{"formula": "Ti6Cr6Ge3SiSb2", "sg": "#174", "xc": "DFT-PBEsol", "bulk modulus [GPa]": 159}
{"formula": "Cs3RbPb2Sn2", "sg": "#9", "xc": "r2SCAN+rVV10", "bulk modulus [GPa]": 12}
{"formula": "Tl2RaGeTe4", "sg": "#114", "xc": "DFT (r2SCAN)", "bulk modulus [GPa]": 22}
{"formula": "LiSc2O3", "sg": "#12", "xc": "DFT (r2SCAN)", "bulk modulus [GPa]": 151}
{"formula": "LiNbFe2P2", "sg": "Pmma", "xc": "DFT-PBEsol", "bulk modulus [GPa]": 169}
{"formula": "Cu4FeTiO6", "sg": "#8", "xc": "r2SCAN+U", "bulk modulus [GPa]": 118}
{"formula": "TiNbMn4SnSb", "sg": "#123", "xc": "DFT (r2SCAN)", "bulk modulus [GPa]": 106}
{"formula": "Ca2RuO3(OH)3", "sg": "#146", "xc": "r2SCAN+rVV10", "bulk modulus [GPa]": 64}
{"formula": "Co6Ir2B", "sg": "#84", "xc": "DFT (r2SCAN)", "bulk modulus [GPa]": 211}
{"formula": "TiGeO4", "sg": "#65", "xc": "r2SCAN+U", "bulk modulus [GPa]": 241}
{"formula": "Ba3SrHf2Re2O12", "sg": "#224", "xc": "DFT (r2SCAN)", "bulk modulus [GPa]": 183}
{"formula": "MgGeO2(OH)2", "sg": "#4", "xc": "r2SCAN+rVV10", "bulk modulus [GPa]": 152}
{"formula": "Cr3CAs", "sg": "#63", "xc": "DFT (r2SCAN)", "bulk modulus [GPa]": 111}
{"formula": "Cu2MgO4", "sg": "#141", "xc": "DFT (r2SCAN)", "bulk modulus [GPa]": 83}
{"formula": "Rb3Y2(AsO4)3", "sg": "#5", "xc": "DFT (r2SCAN)", "bulk modulus [GPa]": 60}
{"formula": "LiNbCrB6", "sg": "#194", "xc": "DFT (r2SCAN)", "bulk modulus [GPa]": 220}